DFT results

Formula  Symmetry  Case  Method  Remark  Result
SrPt4O8  R-3m  on the lattice of SrNi4O8  r2SCAN+rVV10  -  density of states within about 0.4 eV of the Fermi level 0.545 states/eV per atom
rhombohedral ordered Mg<sub>0.4</sub>Cd<sub>0.6</sub>S  R3m, no. 160  -  DFT-PBEsol  -  theoretical band gap 1.6 eV
trigonal ZrTi<sub>3</sub>B<sub>2</sub>S<sub>2</sub>  P3m1, no. 156  -  DFT-PBEsol  without LO-TO splitting  top optical phonon 594 cm-1
hexagonal Co<sub>5</sub>PtCu<sub>6</sub>  P-62m, no. 189  -  DFT-HSE06  -  net moment 0.9 μB/atom
wurtzite cadmium selenide  -  (11-20) plane strained biaxially by +0.8%  Stillinger-Weber (force field)  -  energy relative to the unstrained cell 1.185 meV/atom; mean in-plane stress, positive in tension 0.850 GPa
KO3At  R3c  -  DFT-r2SCAN  -  energy of formation -1.1 eV/atom
trigonal ScZrSnC  P-3m1, no. 164  -  r2SCAN-L  -  volume 18 Å³/atom
L12 Pt<sub>3</sub>Ga  -  -  DFT (LDA)  -  density of states within about 0.2 eV of the Fermi level 0.639 states/eV per atom; mean Fermi velocity 3.509 10⁵ m/s